Calculated properties

Task: estimate the GGA-PBEsol result for LiNbO3-type MgO₃Si (112̄0) (thickness t = 7.3 Å).
Answer: electron affinity (EA) 3.16 eV